Simulation summary

ωB97M-V//ωB97X-D3(BJ) run on gaseous FeF2(CO)4, name: tetracarbonyldifluoroiron (remark: a ground state's spin is unsure) finished: electronic energy of the S = 2 state with respect to the S = 0 state = -0.15 eV
PBE0-D3(BJ)//ωB97X-D3(BJ) run on gaseous CoH2F, name: fluorodihydridocobalt (remark: a ground state's spin is unsure; a species has a lower, rearranged form) finished: electronic energy of the S = 2 state with respect to the S = 0 state = -0.18 eV
r2SCAN-D4//ωB97X-D3(BJ) run on gaseous MnI(CO)3, name: tricarbonyliodomanganese (remark: a ground state's spin is unsure) finished: electronic energy of the S = 2 state with respect to the S = 0 state = 0.83 eV, ΔE_elec(triplet − singlet) = 0.69 eV